With PBEsol on rescaled r2SCAN geometries, we obtain for carbon diffusing interstitially in nickel monosilicide (NiSi) [Pnma] (remark: not checked against measurements; one hop wasn't confirmed by a DFT saddle, so a barrier may be higher; reaching this path from the most stable site may cost more) a migration barrier for 3D diffusion without ZPE correction of 0.93 eV and a 3D diffusion barrier with r2SCAN zero-point correction of 0.90 eV.
Calculations on a hafnium–lithium defect pair (Hf_Al–Li_Al) in wurtzite aluminum nitride (charge +1, spin 1, about Cs symmetry, nucleus: Hf with 5 N at 1.99 to 2.82 Å, part of the defect, 4.43 Å from the atom with the most spin) with DD-PBE0 on HSE06 geometries (remark: the isotropic part lacks core polarization) yield an isotropic hyperfine coupling constant of ¹⁷⁷Hf of -0.02 MHz and an axial part (A∥ − A_iso)/2 of the ¹⁷⁷Hf hyperfine tensor of 0.51 MHz.
Calculations on an In atom (neighbours O at 2.02, 2.14, 2.23 and 2.36 Å; H at 1.75 Å; nearest metal In at 3.16 Å; 1.75 Å from the defect) at an O vacancy with one H 2.1 Å away (charge -1; as H on metal; the missing O was bonded to 3 In; the metals nearest to the vacant site are In at 1.7 Å, In at 1.8 Å, In at 2.2 Å, In at 3.6 Å and In at 3.9 Å) in amorphous In-Zn mixed oxide with a molar In-to-Zn ratio of 5:1 with DFT (r2SCAN) (remark: not checked against measurements; a learned potential made the glass; the structure isn't a minimum in HSE06; metals trap two of the electrons, and in HSE06 such forms are almost never as stable as charge +1; without the cell's charged background, about 0.2 eV higher per unit of positive charge; with the core hole its sign may differ) yield an In 1s BE shift (initial state only) vs. mean In BE of the defect-free film of 0.33 eV and an initial-state contribution to the In 1s binding energy shift, referenced to the same atom with no defect present of 0.70 eV.
With RPBE, we obtain for diffusion of the pair of substitutional Ni and a vacancy on Al sites along the (112)[1-10] symmetric tilt grain boundary in θ-CuAl2 (remark: not checked against measurements; the defect's lowest form includes an antisite, and might come apart) a segregation energy of the defect from the CuAl₂ lattice interior (negative = trapped at the boundary) of -2.00 eV.
Calculations on the band of the Ge-O stretch of OH bonded to Ge (2 modes per cell) at the reacting site after the step O-H* + MoO2Cl2 → O-MoO2Cl* + HCl on dimerized Ge(100)-(2×1) slab with one Ge–OH and one Ge–H bond per dimer (all Ge–OH on the same side of the row) (computational cell 1.3 nm² in area) with r2SCAN+rVV10 (remark: the product may have lower forms) yield an intensity-weighted centroid of the harmonic frequencies of 634 cm^-1 and a harmonic frequency ω of the deuterated analog (D for H) of 609 cm^-1.
With r2SCAN+rVV10, we obtain for cubic zinc-blende GaN with 8.33% of the cations substituted by Be and 8.33% by Ge (fully relaxed, single Ga₄₀Be₄Ge₄N₄₈ SQS) an ECN(Ga) of 4.0, an average bond length lav of Ga of 1.940 Å, an ECN(Ge) of 4.0, an average bond length lav of Ge of 1.874 Å, an ECN(Be) of 3.9 and an average bond length lav of Be of 1.807 Å.
Calculations on the gas-phase ligand exchange TaCp(CO)4 + Al(CH3)3 → Ta(CH3)(CO)4 + Al(CH3)2Cp with PBE0-D3(BJ) on a saddle from the learned potential OrbMol-v2 (remark: not checked against measurements; DFT didn't confirm this saddle) yield a singlet transition-state energy without ZPE relative to the free reactants of 256.7 kJ/mol.
Calculations on the etch step (*Si)GeCl3 + *Si-Cl → *Si-*Si + GeCl4(g), where the two that stay were already bonded before the step (GeCl4 leaving, with a neighbour's Cl; once the site has reacted with 2 HCl) on (2×1)-reconstructed Si₀.₅Ge₀.₅(100) surface with each dimer atom terminated by one chlorine atom (surface Ge with pre-reaction bonds to Cl of 2.15, 2.16 and 2.16 Å and to Si of 2.45 Å, of which the 2.45 Å one breaks, lateral cell area 1.22 nm²) with r2SCAN+rVV10 (remark: includes the strain of a crowded layer; one random arrangement of the alloy; the saddle covers only part of the step) yield a change Δp in the outward component of the cell's electric dipole moment from the starting surface to the activated complex of 0.32 e Å, a Hirshfeld atomic charge q(Ge) of the reacting atom at the TS of 0.38 e and a Hirshfeld atomic charge q(Cl) of the reacting atom at the TS of 0.00 e.
With PBEsol (partly with r2SCAN force constants) + T-matrix and Boltzmann transport, we obtain for a gadolinium-for-zinc substitution (Gd_Zn) in indium gallium zinc oxide (ZnInGaO₄) [R3m] (modeled as ordered, q = +1 defects at 1E20/cm³, no phonon scattering by electrons or holes) (remark: the same calculation in r2SCAN missed its lab check on dopants that give free carriers; the defect's scattering is probably a little low; the real, disordered material conducts heat much less well) an in-plane (⊥ c) lattice thermal conductivity at 300 K of 17.4 W m-1 K-1 and a phonon thermal conductivity parallel to the c-axis at T = 300 K of 11.9 W m-1 K-1.
Calculations on an oxygen–vacancy defect pair (O_As–V_Al) in B3 aluminum arsenide (charge -2, C3v symmetry, local vibrational mode: the highest of 4, 2-fold degenerate) with DFT (r2SCAN) yield a harmonic vibrational wavenumber of 465 cm^-1, a vibrational wavenumber in the harmonic approximation using a cell with 64 sites and a single k point of 465 cm^-1 and a harmonic LVM frequency with the defect's ¹⁶O replaced by ¹⁸O of 445 cm^-1.
Calculations on an interstitial tantalum atom (Taᵢ) in cubic gallium arsenide (charge +1, spin 1, about C3v symmetry, nucleus: Ga with 4 As at 2.44 to 2.45 Å, 4.7 Å from the atom with the most spin, mean of 6 alike) with DD-PBE0 on HSE06 geometries (remark: the isotropic part lacks core polarization) yield an isotropic hyperfine parameter a(⁶⁹Ga) of 22.9 MHz and a ⁶⁹Ga anisotropic hyperfine parameter b (A∥ = a + 2b) of 1.00 MHz.
Calculations on an interstitial boron atom (Bᵢ) in iron (Fe) [Im3̄m] (ferromagnetic, B₂H₆ and H₂ partial pressures of 1 bar each, assuming no compound formation) with RPBE (remark: this method missed its lab check on heats of solution; beyond the dilute limit, so only a formal value) yield a log10 of the equilibrium concentration of dissolved B in atoms per host atom at 400 °C of 0.4 and a log10 of the equilibrium concentration of dissolved B in atoms per host atom at 800 °C of 2.4.